Simulation summary

a free-standing (101) film of 6 cation layers cut from polar orthorhombic (Pca21) ZrO2, polar axis c, with 3 H2O taken up on each face and 1 × (H⁺ taken off on the positive face and H⁺ added on the negative face) per 37 Å² cell by HSE06 on r2SCAN+rVV10 geometries (remark: not checked against measurements) → E_surf (mean of both faces, relative to the crystal and free H2O at 0 K) -0.04 J/m²
NTa in #187, point defect Sb_Ta by r²SCAN (remark: not checked against measurements) → dissolution energy of Sb with elemental bulk Sb and Ta as reference states 6.11 eV
wurtzite ZnO(0001) with a bridging hydroxyl coverage of 5.6 OH/nm², reaction O-Sn(iPr)(NMe2)2* + H2O → O-Sn(iPr)(NMe2)(OH)* + HNMe2 (co-reactant's ligand exchange; following O-H* + Sn(iPr)(NMe2)3 → O-Sn(iPr)(NMe2)2* + HNMe2; the grafted Sn is bonded to one O and one OH of the surface), 1.08 nm² simulation cell by ωB97M-V//r2SCAN+rVV10 (remark: not checked against measurements; the polar slab has an unscreened field) → E_ads of the unreacted molecule (negative = bound) -1.05 eV, ΔE_rxn from the separated reactants to the separated products 0.02 eV, reaction energy at the most stable site found, from separated reactants to separated products -0.83 eV, ΔE_rxn from the separated reactants to the adsorbed products, prior to desorption -1.00 eV, E_des of the gaseous product 1.03 eV
sulfur-doped AlP (F-43m) with a dopant concentration of 3.8×10²⁰ atoms/cm³ (1.56% of the phosphorus replaced), neutral dopants in a periodic supercell, undoped r2SCAN lattice parameters, without SOC by LAK on r2SCAN geometries (remark: not checked against measurements) → Fermi level position above the conduction band edge of the undoped host in the rigid-band approximation (RBA) at the same electron count 0.214 eV, DOS at the Fermi level in the rigid-band approximation (undoped host, same electron density) 2.9e+21 per eV per cm³
hydrogenated a-SiC containing 42 atom % H (Si₄₀C₄₄H₆₀ supercell), reaction Si-C + HCl → Si-Cl + H-C of one molecule with one Si-C bond, at a representative 1.88 Å Si–C bond, with the attacked Si coordinated by 4 C, and the leaving C by 2 H and 2 Si at 107°, 108° and 111° to that bond by r2SCAN+rVV10 (remark: this method missed its lab check on reaction energies; the glass is a bond-switching model) → overall reaction energy from the free gas molecule and guest-free glass to the product (negative if downhill) 1.07 eV
amorphous InZnO_x (In/Zn = 1/2), In atom (bonded to 5 O; 3.33 Å from the defect) at an O vacancy (charge 0; the missing O was bonded to 2 In and 1 Zn; nearest metals Zn at 1.6 Å, In at 1.7 Å, In at 1.8 Å, In at 3.3 Å and Zn at 3.6 Å) by r²SCAN (remark: such values missed their lab check, which had only other elements; a learned potential made the glass) → ¹¹⁵In quadrupole coupling C_Q (eQV_zz/h) 128 MHz, EFG asymmetry parameter η 0.49
TeZn in #216, point defect Asᵢ by DD-RSH-CAM (remark: a lower state may be missing; a charge may not be stable; a further charge may be stable; this method missed its lab check) → maximum stable charge state, q_max 3 e
RuSi in #221, vacancy-assisted Mn migration, replacing silicon, with a silicon-site vacancy as its partner by r²SCAN (remark: not checked against measurements; activation energies built on it missed their lab check) → 3D migration barrier 3.14 eV, maximum saddle-point energy of the dopant-moving jumps, with the lowest dopant–vacancy pair as zero 3.14 eV